DFT results

FeY2C4 (Ibam) by DFT-r2SCAN → log moment slope with log volume 3.94, hydrostatic bulk modulus 147 GPa
low-temperature Ag7PS6 argyrodite by DFT-r2SCAN → energy above hull 0.0 meV/atom, cohesive energy 3.16 eV/atom, density 5.72 g/cm³
C8H8ClNO2 (P21) by r2SCAN+rVV10 shifted to the HSE06 gap → refractive index at 589 nm (at 18° from a) 1.59, refractive index at 589 nm (along b) 1.94, refractive index at 589 nm (at 11° from c) 2.02
Ti3Rh2Zn (P-3m1) by DFT-r2SCAN → volume 15 Å³ per atom
EuCuC2O6 (C2/c) by r2SCAN+U → electrons per atom (filled shells, Eu 5d) 1.0, band centre from the Fermi level (filled shells, Eu 5d) -5.73 eV, electrons per atom (filled shells, Eu 4f) 6.5, band centre from the Fermi level (filled shells, Eu 4f) -0.79 eV, electrons per atom (filled shells, Cu 3d) 9.6, band centre from the Fermi level (filled shells, Cu 3d) -2.74 eV
PdY6Se5 (C2/m) by DFT-r2SCAN → bulk modulus 72 GPa
NiVGe (Pnma) by DFT-r2SCAN (remark: With all its spins parallel, the crystal lies 109 meV per spin above this order in r2SCAN, which is far less than in the model. So its spins don't follow the model, and none of these values can be relied on) → mean spins with what they induce (V) 1.87 μB
YPdSi3 (I4mm) by DFT-r2SCAN → wavelength (dip in reflectance) 610 nm, reflectance (dip in reflectance) 56 %
NpSr2Rb2O6 (C2/m) by r2SCAN+U → net magnetic moment 0.1 μB per atom
HfTiZnAl (P4mm) by DFT-r2SCAN → nearest neighbours (Ti–Zn) 2.79 Å, nearest neighbours (Ti–Al) 2.85 Å, nearest neighbours (Hf–Zn) 2.90 Å
Al12Pd6Ba (R-3m) by DFT-r2SCAN → states at the Fermi level 0.25 per eV per atom
Hf4MgS8 (C2/m) by DFT-r2SCAN → plasma frequency 3.22 eV, rms Fermi velocity 5.00 ×10⁵ m/s, resistivity times mean free path 24.6 ×10⁻¹⁶ Ω m², lowest plasma frequency 0.76 eV, highest plasma frequency 3.97 eV, resistivity times mean free path along best axis 16.0 ×10⁻¹⁶ Ω m²
CaLa2Ir2 (P4/mbm) by DFT-r2SCAN → resistivity times mean free path along worst axis 53.0 ×10⁻¹⁶ Ω m²
Fe3Ni3Rh2 (Pmmm) by DFT-r2SCAN → reflectance (450 nm) 62 %, reflectance (550 nm) 65 %, reflectance (633 nm) 64 %, reflectance (650 nm) 63 %
Pb3La5As (P63/mcm) by DFT-r2SCAN → states at the Fermi level per eV per atom of its element (La 5d) 0.20, states at the Fermi level per eV per atom of its element (La 4f) 0.012, states at the Fermi level per eV per atom of its element (Pb 6s) 0.003, states at the Fermi level per eV per atom of its element (Pb 6p) 0.055, states at the Fermi level per eV per atom of its element (As 4s) 0.001, states at the Fermi level per eV per atom of its element (As 4p) 0.023
Ni2Y6Sb (Immm) by DFT-r2SCAN → unscreened plasma energy of free electrons 1.50 eV, least unscreened plasma energy over polarisations 1.42 eV, lowest plasmon 13.25 eV, plasmonic quality −ε1/ε2 at 633 nm 0.03, sunlight absorbed by an opaque piece 46 %, daylight through a 10 nm film 31 %